formula & space group & case & theory & average volume per atom [Å3/atom] \\
\hline
In5As2Sb3 & Imm2 & - & LDA & 31.4 \\
LuIrAl & P-62m & -3.6% biaxial strain in the (0001) plane & r²SCAN+SOC & 17.9 \\
Al2Ti6O & P-3m1 & - & LDA & 14.2 \\
RhNb8 & Fmmm & - & HISS & 17.2 \\
BaPtSi3 & I4mm & -1.5% biaxial strain in the (001) plane & r2SCAN & 19.3 \\
Ni7Co2MoW2 & C2/m & -4.5% biaxial strain in the (010) plane & r2SCAN & 11.3 \\
Ti4MoGeSi2 & Imm2 & -2.4% biaxial strain in the (001) plane & r2SCAN & 14.7 \\
InZr3N2 & P6_3/mmc & at 16 GPa & PET-OMAD-S (machine-learned potential) & 14.0 \\
SnNiIr2 & P4/mmm & - & LDA & 14.2 \\
Ge5MoRh4 & P4/mmm & - & HSE06 & 14.1 \\
Ti2ZrRuN4 & P-6m2 & at 9 GPa & r2SCAN & 10.1 \\
Pt4GeS5 & R-3m & - & PET-OMat-S (machine-learned potential) & 16.6 \\